| crystal | space group | case | functional | result |
|---|---|---|---|---|
| Na3CoF6 | P21/c | no spin | r²SCAN+U | E<sub>form</sub> -2.70 eV per atom |
| elpasolite K<sub>2</sub>NaTiF<sub>6</sub> | - | - | HSE06 | calculated lowest direct bandgap 3.30 eV |
| CdZnS2 | P-4m2 | - | r²SCAN+rVV10 | calculated density 4.56 g cm⁻³; E<sub>hull</sub> (compound itself excluded from the hull) 18 meV atom⁻¹; cohesive energy 3.14 eV per atom |
| rubidium potassium telluride RbKTe<sub>2</sub> | P-62m | - | r2SCAN | calculated density 3.44 g cm⁻³; E<sub>hull</sub> (compound itself excluded from the hull) 1 meV atom⁻¹; cohesive energy 2.55 eV per atom |